## α-cristobalite SiO2(101) surface with 4.9 single silanol groups per nm², band of the bend of OH bonded to Hf (one mode per cell) at the reacting site after the step O-HfCl(OH)2* + H2O → O-Hf(OH)3* + HCl (earlier: HfCl4 binds at O-H and loses Cl as HCl, then H2O replaces the grafted group's Cl with OH, releasing HCl (twice)), cell area 1.6 nm²
rev-vdW-DF2 results
remark: such values missed their lab check in r2SCAN+rVV10; the product may have lower forms; less sure, as it couples to atoms that were held
harmonic wavenumber: 737 cm-1

## bare Ge(100), with buckled dimers (p(2×2)), C atom (in C9H17N2Zr; bonded to 3 H and N; one of 4 alike) of the adsorbed product of the step ZrCp(NMe2)3 → Zr(C5H5)(NMe2)2* + NMe2*, coverage 0.78 per nm²
r²SCAN ΔSCF on r²SCAN+rVV10 geometries results
remark: not checked against measurements; the product may have lower forms
core-level C 1s binding-energy shift (relative to C bonded to 3 H and N in gaseous ZrCp(NMe2)3): -0.19 eV
initial-state part of the C 1s shift (relative to C bonded to 3 H and N in gaseous ZrCp(NMe2)3): 1.49 eV
final-state (screening) part of the C 1s shift (relative to C bonded to 3 H and N in gaseous ZrCp(NMe2)3): -1.68 eV